First-principles data

| compound | space group | method | formation energy [eV atom⁻¹] |
|---|---|---|---|
| La<sub>2</sub>Rh<sub>7</sub> | P6<sub>3</sub>/mmc, #194 | r2SCAN | -0.48 |